DFT results

At the PET-OMAD-S (machine-learned potential) level, Sc3AgAu2Al3 (P31c) shows a bulk modulus of 100 GPa. According to PET-OMat-S (machine-learned potential), hexagonal AlMn3Nb2 (P63/mmc) has a bulk modulus of 176 GPa. At the HISS level, Sr3Ta2TiO9 (P-3m1) shows a bulk modulus of 202 GPa. According to HISS, ZrRu2SiGe (I4mm) has a bulk modulus of 210 GPa. According to MACE-MPA-0 (machine-learned potential), LaPtRhGe2 (P4/nmm) has a bulk modulus of 113 GPa. According to LDA, monoclinic Cs2Se2SnTe2Zn (C2) has a bulk modulus of 24 GPa. At the PET-MAD-S 1.6 (machine-learned potential) level, tetragonal C7Hf2NbTa4 (I4mm) shows a bulk modulus of 246 GPa. According to PET-MAD-S 1.6 (machine-learned potential), tetragonal InPt2Y2 (P4/mbm) has a bulk modulus of 91 GPa. According to PET-MAD-S 1.6 (machine-learned potential), Fr2AgAuCl6 (I4/mmm) has a bulk modulus of 29 GPa. At the MACE-MPA-0 (machine-learned potential) level, tetragonal CaGeSr (P4/nmm) shows a bulk modulus of 38 GPa. At the PBEsol level, orthorhombic HgMgS2 (Pmn21) shows a bulk modulus of 58 GPa. At the MACE-MPA-0 (machine-learned potential) level, orthorhombic As2La4O4P2PdPt3 (Fmm2) shows a bulk modulus of 89 GPa. According to MACE-MPA-0 (machine-learned potential), monoclinic Cu2La3Zn7 (C2/m) has a bulk modulus of 61 GPa. According to r²SCAN, monoclinic Ba2Pd2S3Se (Pm) has a bulk modulus of 43 GPa. According to SevenNet-l3i5 (machine-learned potential), CsLiCdO2 (P-1) has a bulk modulus of 39 GPa. At the PBEsol level, MoCo3Ni4 (I4/mmm) shows a bulk modulus of 247 GPa. According to PBEsol, tetragonal Hg4MgSe5 (I-4m2) has a bulk modulus of 50 GPa. According to PBEsol, tetragonal C5HfTi4 (I4/mmm) has a bulk modulus of 259 GPa. At the r²SCAN+rVV10 level, Mo4S2Te3Se3 (Pm) shows a bulk modulus of 48 GPa. According to PET-OMat-S (machine-learned potential), monoclinic C3Fe3Hf2Ru6Ti (C2/m) has a bulk modulus of 238 GPa. According to SevenNet-0+D3(BJ) (machine-learned potential), monoclinic CdHgSe2 (Cm) has a bulk modulus of 49 GPa. At the PET-OMat-S (machine-learned potential) level, Ba3CaMg4P4H4 (I4mm) shows a bulk modulus of 39 GPa. At the PBEsol level, tetragonal CuFePd2 (P4/mmm) shows a bulk modulus of 186 GPa. According to SevenNet-l3i5 (machine-learned potential), rhombohedral AlAs6In6Sb (R3m) has a bulk modulus of 49 GPa. According to r²SCAN, trigonal KO9Rb2Ta3 (P3m1) has a bulk modulus of 144 GPa. According to MACE-MPA-0 (machine-learned potential), tetragonal CaIrSn (P4/nmm) has a bulk modulus of 49 GPa. According to r²SCAN, MgBeSnPbP4 (I-4) has a bulk modulus of 66 GPa. According to PBEsol, trigonal As2NaPb2Rb (P3m1) has a bulk modulus of 24 GPa. According to HISS, tetragonal IrNi2 (I4/mmm) has a bulk modulus of 277 GPa. According to PET-OMat-S (machine-learned potential), cubic Cu12Ni3Pt (Im-3m) has a bulk modulus of 163 GPa. At the PET-MAD-S 1.6 (machine-learned potential) level, rhombohedral FrI2K (R-3m) shows a bulk modulus of 9 GPa. At the MEAM (force field) level, monoclinic NiPd2 (C2/m) shows a bulk modulus of 187 GPa.